DFT results

Formula & Space group & Method & Remark & Result \\
\hline
rhombohedral BiCrO$_{3}$ & R$\bar{3}$c, no. 167 & PBEsol+SOC & not the ground state; doubtful: the gap is so narrow that the bands may be inverted & m$_{h}$* (harmonic average over directions) 2.236 m_0 \\
orthorhombic Pb$_{4}$SnTe$_{5}$ & Immm, no. 71 & LDA & doubtful & m$_{h}$* (harmonic average over directions) 0.055 m_0 \\
trigonal Ba$_{3}$Hf$_{2}$PbO$_{9}$ & P$\bar{3}$m1, no. 164 & PBEsol & doubtful & m$_{h}$* (harmonic average over directions) 1.198 m_0 \\
BaCaOS & P63mc & r2SCAN+D3(BJ)-ATM & doubtful & m$_{h}$* (harmonic average over directions) 2.927 m_0 \\
monoclinic Zn$_{2}$SnTe$_{3}$Se & Cm, no. 8 & HSE06 & - & m$_{h}$* (harmonic average over directions) 0.261 m_0; ΔH$_{mix}$ relative to Zn$_{2}$SnSe$_{4}$ (P$\bar{4}$2m) and Zn$_{2}$SnTe$_{4}$ (P$\bar{4}$2m) 10.37 meV atom⁻¹ \\
cubic Na$_{4}$Br$_{3}$F & Pm$\bar{3}$m, no. 221 & LDA & - & m$_{h}$* (harmonic average over directions) 1.236 m_0 \\
HfCl2IBr & Pc & r2SCAN+D3(BJ) & doubtful & m$_{h}$* (harmonic average over directions) 1.992 m_0 \\
monoclinic MgCd$_{2}$ZnS$_{4}$ & Pm, no. 6 & PBEsol & - & m$_{h}$* (harmonic average over directions) 0.459 m_0; Voigt–Reuss–Hill shear modulus 20.00 GPa; VRH-averaged elastic modulus E 54.27 GPa; Poisson's ratio (Hill) 0.357; polycrystalline P-wave velocity 4.713 km/s \\
monoclinic Ga$_{3}$BP$_{4}$ & Cm, no. 8 & PBEsol & - & m$_{h}$* (harmonic average over directions) 0.292 m_0; Voigt–Reuss–Hill shear modulus 63.28 GPa; VRH-averaged elastic modulus E 155.7 GPa; highest zone-center phonon frequency of the computed cell 615.6 cm^-1; ΔH$_{mix}$ relative to BP (P63mc) and GaP (P63mc) 159.1 meV atom⁻¹; Poisson's ratio (Hill) 0.230 \\
tetragonal TiSiO$_{4}$ & I$\bar{4}$, no. 82 & r2SCAN & doubtful & m$_{h}$* (harmonic average over directions) 1.655 m_0 \\
tetragonal BAl$_{4}$Sb$_{5}$ & I$\bar{4}$, no. 82 & LDA & - & m$_{h}$* (harmonic average over directions) 0.178 m_0 \\
tetragonal Ba$_{3}$Ga$_{2}$O$_{6}$ & I4/mmm, no. 139 & LDA & - & m$_{h}$* (harmonic average over directions) 1.149 m_0; Voigt–Reuss–Hill shear modulus 52.18 GPa; VRH-averaged elastic modulus E 136.7 GPa; C$_{11}$ 173.0 GPa; C$_{12}$ 128.2 GPa \\